Computed values

| Formula | Space group | Case | Method | Result |
|---|---|---|---|---|
| pyrochlore Bi2Sn2O7 | Fd-3m | +2% uniaxial strain along [110] | DFT-PBEsol | median energy of optical excitations 5.862 eV; energy difference ΔE with respect to the unstrained lattice 3.002 meV atom⁻¹; stress along the uniaxial loading direction (positive for tension) 3.710 GPa |
| Pb₂AlTaO₆ | #123 | constrained to the Pb₂FeTaO₆ lattice | DFT-r2SCAN | median energy of optical excitations 6.425 eV |